Calculated properties

| Formula | Space group | System | Theory | Result |
|---|---|---|---|---|
| rhombohedral Sn5Ge2Si3 | R3m | - | r²SCAN | DOS near EF (about ±0.2 eV) 0.120 states/eV per atom; arithmetic mean of the Voigt and Reuss shear moduli 30.87 GPa; polycrystalline Young's modulus (Hill) 78.13 GPa; elastic stiffness coefficient c11 91.97 GPa; elastic stiffness coefficient c12 36.71 GPa; elastic stiffness coefficient c13 30.99 GPa |
| hexagonal PtCuAl2 | P-6m2 | - | LDA | DOS near EF (about ±0.2 eV) 0.327 states/eV per atom |
| tetragonal LaCoAs | I4_1md | at the lattice parameters of LaRhAs | r²SCAN | DOS near EF (about ±0.2 eV) 0.125 states/eV per atom; spin polarization P close to the Fermi level 9.88 %; largest on-site spin moment 1.544 μ_B |
| Sc5SbAs4 | Immm | - | HSE06 | DOS near EF (about ±0.2 eV) 0.095 states/eV per atom |